Simulation summary

[r2SCAN+SOC] Zr7CN6 (C2/m), V_Zr[0] center (site 1 of 4), 42-site supercell: density of states within about 0.4 eV of the Fermi level = 0.260 states/eV per atom
[PBEsol] IrGe2 (C2/m), V_Ir[0] center, 36-site supercell: density of states within about 0.4 eV of the Fermi level = 0.351 states/eV per atom
[PBEsol] Sr2IrCu3Ga4 (P-4m2), Cu_Ga[0] center (site 3 of 3), 30-site supercell: density of states within about 0.4 eV of the Fermi level = 0.488 states/eV per atom
[PBEsol] CaTa3O8 (Cm): density of states within about 0.4 eV of the Fermi level = 0.260 states/eV per atom
[r2SCAN] Mg2ScCu9 (C2/m), V_Cu[0] center (site 3 of 3), 36-site supercell: density of states within about 0.4 eV of the Fermi level = 0.445 states/eV per atom
[mBEEF] Y2Pt5Cu5 (Pmmm), H_i[0] center, 24-site supercell: density of states within about 0.4 eV of the Fermi level = 0.371 states/eV per atom
[r2SCAN] Ba2Sr3In5Sn (P-6m2), neutral Sr vacancy (5-fold site), 33-atom cell: density of states within about 0.4 eV of the Fermi level = 0.458 states/eV per atom
[HSE06] Ca2Rh2As (P-1), P_As center, 1 of 6 replaced: density of states within about 0.4 eV of the Fermi level = 0.198 states/eV per atom